Task: estimate the r2SCAN+rVV10 result for InSn(BF$_{4}$)F$_{2}$ in C2.
Answer: nearest neighbours (B–F) 1.39 Å, nearest neighbours (Sn–F) 2.04 Å and nearest neighbours (In–F) 2.25 Å

Task: estimate the r²SCAN result for MgNiRh in Imma.
Answer: nearest neighbours (Ni–Ni) 2.38 Å, nearest neighbours (Ni–Rh) 2.47 Å and nearest neighbours (Mg–Rh) 2.84 Å

Task: estimate the r2SCAN+rVV10 result for C13H12AgN3O3 in P-1.
Answer: nearest neighbours (N–H) 1.03 Å, nearest neighbours (C–H) 1.08 Å, nearest neighbours (C–O) 1.23 Å, nearest neighbours (C–N) 1.34 Å, nearest neighbours (C–C) 1.38 Å and nearest neighbours (Ag–N) 2.23 Å

Q: What does r²SCAN give for Ac$_{5}$Os$_{2}$O$_{12}$ in C2/m?
A: The nearest neighbours (Os–O) is 1.99 Å and the nearest neighbours (Ac–O) is 2.50 Å.

Task: estimate the r²SCAN result for Zr$_{4}$FeSe in Pnma.
Answer: nearest neighbours (Zr–Fe) 2.64 Å and nearest neighbours (Zr–Se) 2.84 Å

Task: estimate the r²SCAN result for Zr$_{3}$Pt$_{2}$Ga$_{4}$ in C2/m.
Answer: nearest neighbours (Pt–Ga) 2.56 Å and nearest neighbours (Zr–Ga) 2.81 Å

Q: What does r2SCAN+U+rVV10 give for K2AgMnCl6 in C2/m?
A: The nearest neighbours (Mn–Cl) is 2.43 Å, the nearest neighbours (Ag–Cl) is 2.55 Å and the nearest neighbours (K–Cl) is 3.13 Å.

Task: estimate the r²SCAN result for HfNb$_{11}$ in Cmmm.
Answer: nearest neighbours (Nb–Nb) 2.81 Å and nearest neighbours (Hf–Nb) 2.93 Å